| compound | system | theory | remark | result |
|---|---|---|---|---|
| hydroxylated monoclinic HfO<sub>2</sub>(-111), with 2.3 terminal OH and 2.3 bridging OH per nm² | reaction O-H* + AlBr3 → O-AlBr2* + HBr (first ligand exchange), lateral cell size 1.31 nm² | HSE06-D3(BJ)//r2SCAN+rVV10 | - | computed HOMO–LUMO gap of the thin slab before reaction (including surface states) 5.93 eV; position of the slab's highest filled level on the vacuum scale prior to the reaction step -7.75 eV; lowest unoccupied eigenvalue of the slab prior to the step (E<sub>vac</sub> = 0) -1.82 eV |
| hydroxylated α-phase Al<sub>2</sub>O<sub>3</sub>(0001) at 15.3 bridging OH per nm² | reaction O-H* + AsCl3 → O-AsCl2* + HCl (first ligand exchange), lateral cell size 1.37 nm² | HSE06-D3(BJ)//r2SCAN+rVV10 | - | computed HOMO–LUMO gap of the thin slab before reaction (including surface states) 5.65 eV; position of the slab's highest filled level on the vacuum scale prior to the reaction step -6.32 eV; lowest unoccupied eigenvalue of the slab prior to the step (E<sub>vac</sub> = 0) -0.67 eV; computed band gap of the thin slab after the reaction step (surface states included, any gas-phase product removed) 5.70 eV; highest occupied orbital energy E<sub>HOMO</sub> of the reacted slab (vacuum level at zero, any gaseous product desorbed) -7.32 eV; position of the reacted slab's lowest empty electronic state relative to E<sub>vac</sub> after release of any product gas -1.62 eV |
| SiO<sub>2</sub>(101) (α-cristobalite, 4.9 single silanols/nm²) | reaction O-InMe2* + MeNH2 → O-InMe(NHMe)* + CH4 (co-reactant's ligand exchange; following O-H* + InMe3 → O-InMe2* + CH4; the grafted In is bonded to one O and one OH of the surface), lateral cell size 1.63 nm² | HSE06-D3(BJ)//r2SCAN+rVV10 | - | computed HOMO–LUMO gap of the thin slab before reaction (including surface states) 5.88 eV; position of the slab's highest filled level on the vacuum scale prior to the reaction step -7.14 eV; lowest unoccupied eigenvalue of the slab prior to the step (E<sub>vac</sub> = 0) -1.26 eV; computed transition-state bandgap of the thin slab with surface states included 5.97 eV |
| H-Si(100) surface (2×1, 1 H on each dimer atom) | etch step (*Si)2(*SiH)Si• + CH3Cl(g) → (*Si)2(*SiH)SiCl + CH3(g) (the dangling bond taking Cl from CH3Cl), 1.18 nm² slab model | r2SCAN+rVV10 | its k-points omit Γ, so the gap may be too wide | computed HOMO–LUMO gap of the thin slab before the step, including surface states 1.12 eV; computed transition-state bandgap of the thin slab with surface states 1.04 eV; computed band gap E<sub>g</sub> of the thin slab after reaction (surface states included, any gas-phase product removed) 1.67 eV |